Computed values

HfPtS<sub>4</sub> in P2/m, +0.8% (001) biaxial strain by PBE+D3(BJ) → lattice parameter a 5.680 Å, lattice constant b 3.624 Å, c lattice constant 5.860 Å, volumetric mass density 6.915 g/cm³, ⟨d<sub>NN</sub>⟩ 2.447 Å, shortest S nearest-neighbour distance 2.423 Å
MgI<sub>2</sub>O<sub>6</sub> in P3, -0.8% (0001) biaxial strain by PBE+D3(BJ) → lattice parameter a 5.543 Å, c lattice constant 4.756 Å, volumetric mass density 4.910 g/cm³, ⟨d<sub>NN</sub>⟩ 1.867 Å, shortest O nearest-neighbour distance 1.837 Å, longest O bond length in the first coordination shell 2.076 Å